Computed values

With PBE0-D3(BJ)//ωB97X-D3(BJ), we obtain for the dissociative (e,2e) ionization of gas-phase Se(SiH3) to SiH3⁺ and neutral Se (remark: not checked against measurements) a thermodynamic threshold (T = 0 K) of 11.40 eV.

With ωB97M-V//ωB97X-D3(BJ), we obtain for dissociative electron attachment to gas-phase CClI yielding CCl⁻ + I (remark: not checked against measurements) a thermodynamic threshold (T = 0 K) of 0.67 eV.

With PBE0-D3(BJ)//ωB97X-D3(BJ), we obtain for the gas-phase ion-pair formation e⁻ + AsH(NH2) → AsH⁺ + NH2⁻ + e⁻ (remark: not checked against measurements) a thermodynamic threshold (T = 0 K) of 11.83 eV.

With CCSD(T)//ωB97X-D3(BJ), we obtain for the gas-phase dissociative ionization e⁻ + RuMe → Ru + CH3⁺ + 2 e⁻ (remark: not checked against measurements; an atom's spin-orbit lowering may be too small) a thermodynamic threshold (T = 0 K) of 12.04 eV.

With r2SCAN-D4//ωB97X-D3(BJ), we obtain for the gas-phase ion-pair formation e⁻ + AlMe3(py) → AlMe3⁻ + pyridine⁺ + e⁻ (py: pyridine) (remark: not checked against measurements) a thermodynamic threshold (T = 0 K) of 9.89 eV.

With CCSD(T)//ωB97X-D3(BJ), we obtain for dissociative ionization of gaseous NSi2H6 by electron impact to give SiH3N + SiH3⁺ + 2 e⁻ (parent molecule: disilylaminyl radical) (remark: not checked against measurements) a thermodynamic threshold (T = 0 K) of 12.11 eV.

Calculations on the capture of a free electron by vapor-phase ZrF4(PH3) with dissociation to ZrF4⁻ + PH3 with PBE0-D3(BJ)//ωB97X-D3(BJ) (remark: not checked against measurements) yield a thermodynamic threshold (T = 0 K) of -0.18 eV.

Calculations on the electron-induced dipolar dissociation of gaseous IrO4 into O⁻ and IrO3⁺ with ωB97M-V//ωB97X-D3(BJ) (remark: not checked against measurements) yield a thermodynamic threshold (T = 0 K) of 11.17 eV.